According to DFT-PBEsol, the (10-10) surface of Fe3Co3NiPd2 [P31m] (15.4 Å film) (remark: doubtful) has a specific surface energy of 2.2 J/m2.

At the DFT (LDA) level, Ni3Sn4(001) [C2/m, #12] (5.0 Å film) shows a specific surface energy of 1.1 J/m2.

According to DFT-r2SCAN, the (10-10) surface of VMoN2 [P-3m1] (7.2 Å film) has a specific surface energy of 2.3 J/m2.

According to DFT (LDA), fcc technetium(001) (11.6 Å film) (remark: doubtful: it includes the strain energy of another functional's geometry) has a specific surface energy of 3.5 J/m2.

According to DFT-PBE, V3B2(100) [P4/mbm, #127] (8.6 Å film) has a specific surface energy of 3.9 J/m2.

According to DFT-PBE, the (010) surface of GaNbO4 [Cmmm] (6.7 Å film) (remark: doubtful: it includes the strain energy of another functional's geometry) has a specific surface energy of 0.1 J/m2.

At the revPBE+D3(BJ) level, Ag2CuAl2(001) [Immm, #71] (6.8 Å film) (remark: doubtful: it includes the strain energy of another functional's geometry) shows a specific surface energy of 2.0 J/m2.

According to DFT (LDA), ordered Ga0.8Al0.2P0.4As0.6(11-20) [R3m, #160] (7.8 Å film) has a specific surface energy of 0.9 J/m2.

According to RPBE, the (11-20) surface of InBP2 [R3m] (5.5 Å film) has a specific surface energy of 0.0 J/m2.

At the DFT (LDA) level, the (110) surface of SnSiO4 [C2221] (15.4 Å film) (remark: doubtful: it includes the strain energy of another functional's geometry) shows a specific surface energy of 0.5 J/m2.

According to DFT-PBEsol, the (010) face of anduoite (ruthenium diarsenide) (6.2 Å film) has a specific surface energy of 1.5 J/m2.

At the PET-OMat-S (machine-learned potential) level, ordered Ta0.5Nb0.5As0.5P0.5(010) [Imm2, #44] (8.5 Å film) shows a specific surface energy of 2.4 J/m2.